First-principles data

formula; space group; case; functional; result
Ta2NbGe3Si3(001) slab; C2; film thickness 20.0 Å; PBEsol; surface energy 2.30 J/m2
PdCrSb2; -; (10-10) film, about 7 Å thick, with As for the outermost Sb; AM05; "density of states within about 0.2 eV of the Fermi level 0.602 states/eV per atom; spin polarisation near the Fermi level 13.28 %; largest spin moment on one atom 3.204 μB"